DFT results

1. LaIr2GeP [P4/nmm], (100) surface, 8.3 Å film: PET-OMat-S (machine-learned potential) specific surface energy 0.95 J/m²
2. HgGaSbTe [R3m], (112̄0) face, 11.1 Å film: PET-OMAD-S (machine-learned potential) specific surface energy 0.29 J/m²
3. tin monosulfide [I4/m], (100) face, 11.1 Å film: WC (remark: doubtful: it includes the strain energy of another functional's geometry) specific surface energy 0.09 J/m²
4. Ni₂Cu₂Al₃ [R3m], (112̄0) face, 5.4 Å film: DFT (PBEsol) specific surface energy 1.56 J/m²
5. tricalcium aluminate [I4/mmm], (101) face, 10.8 Å film: DFT (PBEsol) specific surface energy 0.99 J/m²
6. NaIBr₃ [P1̄], (001) face, 16.1 Å film: DFT (PBEsol) specific surface energy 0.05 J/m²
7. Y₂SSe₂ [Immm], (010) face, 5.6 Å film: DFT-LDA (remark: doubtful: it includes the strain energy of another functional's geometry) specific surface energy 0.50 J/m²
8. BaPbCl4 [P4/mmm], (101) surface, 8.2 Å film: optB88-vdW specific surface energy 0.33 J/m²
9. ZrMoGe [Pnma], (001) face, 8.3 Å film: DFT (PBEsol) specific surface energy 2.38 J/m²
10. Ru₃PtAl₄ [R3̄m], (112̄0) face, 4.2 Å film: DFT (PBEsol) specific surface energy 2.57 J/m²
11. Al3AsSb2 [P63mc], (10-10) surface, 11.0 Å film: DFT (r2SCAN) specific surface energy 0.56 J/m²
12. Cd₂SnGeAs₄ [I4̄], (100) face, 9.0 Å film: DFT (r2SCAN) specific surface energy 0.68 J/m²
13. Pd₂AuSn₄ [R3̄m], (101̄1) face, 3.7 Å film: optPBE-vdW (remark: doubtful: it includes the strain energy of another functional's geometry) specific surface energy 0.72 J/m²
14. Th2Ge [I4/mcm], (101) surface, 6.9 Å film: r²SCAN+rVV10 specific surface energy 1.54 J/m²
15. Ag₃Cu [P4/mmm], (110) face, 6.0 Å film: r²SCAN+SOC specific surface energy 1.11 J/m²
16. MgHf4Zn [P4/mmm], (101) surface, 12.2 Å film: r²SCAN+rVV10 specific surface energy 2.13 J/m²